* Y12Co6In in Im-3: PBE cell length a 9.688 Å